DFT results

We ran r2SCAN+D3(BJ) on a sheet of Hf3TaSe4Te4 (Cm) (2 layers) and found that its mean distance to the nearest neighbour is 2.702 Å, its height between the outermost atoms is 10.29 Å and its mean spacing of the layers is 6.616 Å. We ran r2SCAN meta-GGA on Cs₂ZnSnTe₃Se (Cm, No. 8) and found that its hole mass (harmonic mean over directions) is 0.566 m_e, its shear modulus (Hill average) is 9.99 GPa, its Young's modulus (Hill average) is 25.25 GPa, its energy of mixing from Cs2ZnSnTe4 and Cs2ZnSnSe4 in the I-42m structure is 8.099 meV/atom, its Poisson's ratio (Hill average) is 0.264 and its longitudinal speed of sound in a polycrystal is 2.491 km/s. When neutral V(Cd) (site 3 of 3) in Pb₄Cd₃S₅Te₂ (P1, No. 1) (28-atom supercell, referenced to the pure elements) is calculated with HSE06 hybrid DFT (remark: doubtful: it includes the strain energy of another functional's geometry), the formation energy is 2.3 eV. When neutral V(Pt) (5-fold site) in Ba₂Pt₃AuGa₄ (P4̄m2, No. 115) (supercell size: 30 atoms) is calculated with r2SCAN meta-GGA, the density of states within about 0.4 eV of the Fermi level is 0.498 states/eV per atom. We ran PBEsol+D3 on a sheet of InSbSeTe2 (R-3m) (1 layer) (remark: doubtful) and found that its ionization potential is 5.3 eV. When Cd(Na) in NaSrBO₃ (P2₁/c, No. 14) (1 in every 8 substituted) is calculated with r2SCAN meta-GGA, the net spin moment of the cell is 1 μB and the largest spin moment on one atom is 0.198 μB. When Y₃RhAgPdGa₃ (P6̄, No. 174) is calculated with MACE-MPA-0 (machine-learned potential), the transverse speed of sound in a polycrystal is 1.968 km/s and the elastic Debye temperature is 240.7 K. When Ag₂Al₂SO₃ (C2, No. 5) is calculated with TASK, the mean electron effective mass is 0.34 electron masses.